Simulation summary

At the optB88-vdW level, rhombohedral MnO3Pb (space group R-3, rhombohedral) shows a largest on-site spin moment of 2.572 μ_B.